{"compound": "SnSSe", "space_group": "C2/m", "method": "HSE06+D3", "mean electron effective mass [m_e]": 0.52}
{"compound": "RuRh5Pd2", "space_group": "I4/mmm", "system": "neutral Rh vacancy (next to 8 Rh and 4 Ru), 32-atom cell, from the pure elements", "method": "r2SCAN+D3(BJ)", "formation energy [eV]": 2.41}
{"compound": "MoP2", "space_group": "Cmc21", "system": "Rh dopant on a Mo site, 1 of 12 replaced", "method": "HISS", "density of states within about 0.4 eV of the Fermi level [states/eV per atom]": 0.077}
{"compound": "InTe", "space_group": "C2/m", "method": "r2SCAN+D3(BJ)", "lattice constant a [Å]": 18.55, "lattice constant b [Å]": 4.319, "lattice constant c [Å]": 11.06}
{"compound": "YSc2N3", "space_group": "P21/m", "system": "(100) surface, 16.9 Å film", "method": "HISS", "theoretical smallest direct gap [eV]": 1.205}
{"compound": "MnAu4Ag", "space_group": "P4/mmm", "system": "(101) surface, 9.4 Å film", "method": "HSE06", "remark": "not the ground state; doubtful: it includes the strain energy of another functional's geometry", "surface energy [J/m2]": 1.14}
{"compound": "Be2GeSiAs2P2", "space_group": "P1", "method": "vdW-DF-cx", "theoretical band gap [eV]": 0.67}
{"compound": "Ba3Mg2Cu2Sb4", "space_group": "P-3m1", "system": "La dopant on a Ba site (12-fold site), 1 of 12 replaced", "method": "HSE06", "remark": "doubtful", "net spin moment of the cell [μB]": 0.500, "largest spin moment on one atom [μB]": 0.073}
{"compound": "LaInO", "space_group": "P4/nmm", "system": "(100) surface, 6.1 Å thick film", "method": "PBEsol", "work function [eV]": 2.88}
{"compound": "La2AgBi", "space_group": "P4/mmm", "system": "neutral native La interstitial, 32-atom cell, μi = μi(pure element)", "method": "PBEsol", "formation energy [eV]": 1.69}
{"compound": "SnSe3", "space_group": "P21/m", "system": "(100) surface, 16.8 Å thick film", "method": "PBEsol", "remark": "doubtful: the gap is so narrow that the bands may be crossed or inverted", "theoretical smallest direct gap [eV]": 0.214}
{"compound": "K2PdS2", "space_group": "Pbam", "system": "(100) surface, 6.8 Å thick film", "method": "PBEsol", "surface energy [J/m2]": 0.22}
{"compound": "ordered Cs1.5Na1.5As", "space_group": "R-3m", "system": "Cd dopant on a Na site, 1 of 12 replaced", "method": "r²SCAN", "lattice constant a [Å]": 6.804, "lattice constant c [Å]": 24.82, "mean distance from the doped site to its 2 nearest neighbours [Å]": 2.539, "change in volume per atom [%]": 1.376}
{"compound": "ZrNbSe4", "space_group": "P2/m", "system": "two-dimensional structure, 1 layer thick", "method": "MACE-MPA-0 (machine-learned potential)", "remark": "doubtful: it includes the strain energy of another functional's geometry", "formation energy [eV/atom]": -1.04}
{"compound": "V2MoS6", "space_group": "C2/m", "system": "sheet, 2 layers", "method": "mBEEF", "remark": "doubtful", "density of states within about 0.2 eV of the Fermi level [states/eV per atom]": 0.344}
{"compound": "Ga3P2As", "space_group": "P3m1", "system": "Ge dopant on a Ga site (site 4 of 6), 1 of 18 replaced", "method": "LDA", "remark": "doubtful: it includes the strain energy of another functional's geometry", "substitution energy [eV]": 1.39}
{"compound": "Pb4Cd2S3Se3", "space_group": "C2/m", "system": "(010) surface, 6.2 Å thick film", "method": "HSE06", "theoretical smallest direct gap [eV]": 0.414}
{"compound": "Zr3VTe8", "space_group": "R-3m", "system": "two-dimensional structure, 1 layer thick", "method": "HSE06+D3(BJ)", "remark": "doubtful", "work function [eV]": 5.48}
{"compound": "Ga2Sn2Bi", "space_group": "I4/mmm", "system": "(100) surface, 7.7 Å thick film", "method": "TM", "remark": "doubtful", "density of states within about 0.2 eV of the Fermi level [states/eV per atom]": 0.377}
{"compound": "Pt7NiSi8", "space_group": "Pm", "system": "Au dopant on a Pt site (site 7 of 7), 1 of 14 replaced", "method": "PBEsol", "substitution energy [eV]": 1.81}
{"compound": "LaNiO6At", "space_group": "P312", "system": "Zr dopant on a La site, 1 of 6 replaced", "method": "r²SCAN", "lattice constant a [Å]": 5.290, "lattice constant c [Å]": 5.024, "mean distance from the doped site to its 6 nearest neighbours [Å]": 2.158, "change in volume per atom [%]": -3.462}
{"compound": "ordered Ba0.5Ca0.5", "space_group": "R-3m", "system": "neutral interstitial Kr atom, 32 atoms/cell", "method": "r²SCAN", "density of states within about 0.4 eV of the Fermi level [states/eV per atom]": 1.350}
{"compound": "Mo2GaC", "system": "(10-10)-cut slab, thickness ~8 Å, Al replacing the outermost Ga atoms", "method": "HISS", "theoretical band gap [eV]": 0.00}
{"compound": "Hf4TiS10", "space_group": "P-3m1", "system": "neutral S interstitial, 45-atom cell", "method": "r2SCAN+D3(BJ)-ATM", "theoretical widest gap near the Fermi level [eV]": 0.219, "theoretical gap between filled and empty levels [eV]": 0.219}
{"compound": "Mg2HfPt3", "space_group": "P-3m1", "system": "neutral Pt on the Hf site, 36 atoms/cell", "method": "r2SCAN-L", "density of states within about 0.4 eV of the Fermi level [states/eV per atom]": 0.440}
{"compound": "ScPdP", "space_group": "Pnma", "method": "HSE06", "remark": "doubtful: it includes the strain energy of another functional's geometry", "formation energy [eV/atom]": -1.46}
{"compound": "Hf3Ge2", "space_group": "P4/mbm", "system": "Ag dopant on a Hf site (4-fold site), 1 of 18 replaced", "method": "BEEF-vdW", "density of states within about 0.4 eV of the Fermi level [states/eV per atom]": 0.587}
{"compound": "SrRu2IrGa4", "space_group": "R-3m", "system": "neutral Ga vacancy (4-fold site), 32-atom cell, μi = μi(pure element)", "method": "r2SCAN+SOC", "remark": "doubtful: it includes the strain energy of another functional's geometry", "formation energy [eV]": 2.30}
{"compound": "Rb2TiCl4Br2", "space_group": "I4/mmm", "method": "HSE06", "volume [Å³/atom]": 31.0}
{"compound": "Rb2WClI4Br", "space_group": "I4mm", "method": "PBEsol", "remark": "doubtful: the cell and its end members may not have kept one structure", "energy of mixing from Rb2WClBr5 and Rb2WClI5 in the I4mm structure [meV/atom]": -0.940}
{"compound": "Mg4PdZn2", "system": "(0001) film, about 7 Å thick (on the ordered crystal's own axes), with In for the outermost Mg", "method": "PBEsol", "theoretical band gap [eV]": 0.00}
{"compound": "BaAgBi", "space_group": "P-6m2", "system": "neutral Ag vacancy, 24-atom cell", "method": "HSE06", "density of states within about 0.4 eV of the Fermi level [states/eV per atom]": 0.280}